First-principles data

formula; symmetry; theory; mean distance from the Pd site to its 10 nearest neighbours [Å]
PdPtNi6Si8; Pm; PBEsol; 2.563
Pd4SiGe3; Pm; PBEsol; 2.704
PtNi2PdGe2Si2; Pm; PBEsol; 2.661
Pd4GeSi3; Pm; PBE; 2.705